| crystal | symmetry | case | method | remark | result |
|---|---|---|---|---|---|
| perovskite CaTiO3 with 2 Er for Ti and 1 O vacancy in 8 formula units | - | lowest arrangement found, stress-free, space group P1 | r2SCAN+rVV10 | not checked against measurements | effective coordination number (ECN) of titanium 5; largest titanium shift from the ideal position 0.30 Å; mean bond distance around Er 2.189 Å; shortest Er–ligand distance 2.119 Å; effective coordination number (ECN) of erbium 5.8; largest erbium shift from the ideal position 0.25 Å |
| NF3 adsorbed on F-terminated Si(100)-(2×1) with one F per dimer atom | - | 0.85 intact molecules per nm² | r2SCAN+rVV10 | not checked against measurements; at best metastable, as a reacted form is lower in r2SCAN+rVV10 | binding energy to the surface (negative if bound) -0.27 eV |
| a-In-Zn-O (cation ratio In:Zn = 1:2) | - | O atom (of a hydroxyl; neighbours Zn at 1.89 Å (which has 4 O), Zn at 1.94 Å (4 O), Zn at 2.05 Å (4 O); H at 1.060 Å; 1.06 Å from the defect) at interstitial H (charge +1; as a hydroxyl; nearest metals Zn at 2.4 Å, Zn at 2.4 Å, Zn at 2.5 Å, Zn at 2.6 Å and In at 2.6 Å) | HSE06 on r2SCAN geometries | such values missed their lab check; a learned potential made the glass | ¹⁷O NMR quadrupolar coupling parameter C_Q -2.46 MHz; ηQ 0.26 |
| the gas-phase protolysis Hf(N(CH3)2)3Cp + CH3OH → Hf(N(CH3)2)3(CH3O) + CpH | - | - | PW6B95-D3(BJ)//ωB97X-D3(BJ) | the same calculation in ωB97M-V missed its lab check on transition metals' reaction enthalpies | heat of reaction ΔH at 298 K 19.2 kJ/mol |
| SiC | P63mc | Sn on Si's site at the C core of the Frank partial of vacancy type, 4H polytype, Burgers vector 1/4[0001], line along ⟨11-20⟩, fault plane (0001), lowest core structure found, one defect per 12.3 Å of line | HSE06 on r2SCAN geometries | not checked against measurements | most stable charge state at the dislocation core with the Fermi level at mid-gap 0.00 e; stable q (bulk site, EF − EV = Eg/2) 0.00 e; core-site defect level (+2/0) above bulk Ev 1.02 eV |
| pyridine adsorbed on bare anatase TiO2(001) | - | 0.78 intact molecules per nm² | r2SCAN+rVV10 | the real surface's reconstruction is left out; the surface is metastable, as it has a lower form; a bond of the surface opens | binding energy to the surface (negative if bound) -1.55 eV |
| NF3 adsorbed on bare monoclinic HfO2(001) | - | coverage 0.95 per nm², intact | rev-vdW-DF2//r2SCAN+rVV10 | not checked against measurements; the surface is metastable, as it has a lower form; at best metastable, as a reacted form is lower in r2SCAN+rVV10 | binding energy to the surface (negative if bound) -0.33 eV |
| reaction Zr(CH2)(CH3)Cp2* → Zr(CH3)Cp2* + CH2* on Si-terminated ZrSi2(021) (axes c < a < b) | - | - | optB88-vdW//rev-vdW-DF2 | this method puts whole depositions too far uphill | energy of reaction with all species adsorbed separately 0.12 eV |
| α-Al2O3(0001), hydroxylated, 15.3 bridging OH groups/nm² | - | reaction O-AlMe(OiPr)* + OH → O-Al(OH)(OiPr)* + Me (ligand's substitution by a radical; following O-H* + AlMe2(OiPr) → O-AlMe(OiPr)* + CH4; the grafted Al is bonded to one O and one OH of the surface), surface supercell of 1.37 nm² | ωB97M-V//r2SCAN+rVV10 | not checked against measurements; no saddle was found | energetic span δE, max(Ej − Ei) with state j after state i, desorption included 0.28 eV |
| MgO | - | scandium atom occupying a magnesium lattice site next to a boron atom occupying a magnesium lattice site (Sc_Mg–B_Mg), charge -1, spin 1/2, about Cs symmetry, nucleus: B with 1 O at 1.37 Å, 2 Mg at 2.33 Å and 1 Sc at 2.38 Å, part of the defect and with the most spin | r2SCAN on HSE06 geometries | in a test radical the isotropic part was over 25% off the all-electron value | ¹¹B isotropic HFCC 287 MHz; ¹¹B anisotropic hyperfine constant b (A∥ = a + 2b) 38.3 MHz |
| a-Ga-Zn-O (cation ratio Ga:Zn = 2:1) | - | no defects | LAK ΔSCF on r2SCAN geometries | such values missed their lab check; a learned potential made the glass | Δ(mean ΔBE O 1s − Zn 2p) vs crystalline ZnO, highest among 8 quenched samples 0.14 eV; run-to-run scatter (1σ, 8 melt-quench runs) of the change in average ΔEB(O 1s − Zn 2p) 0.08 eV |
| clean Rh(111) surface | - | C atom (in C4CrO4; bonded to O and Cr) of reacted Cr(CO)6 (split into C4CrO4 (on Rh) and 2 × CO (on Rh)), surface concentration Γ = 1.01 nm⁻² | PBEsol ΔSCF on r2SCAN+rVV10 geometries | its lab check passed, but had no case like this; other products may be lower | binding energy of the C 1s photoemission line (zero at the Fermi level, calibrated using one measured line) 285.35 eV |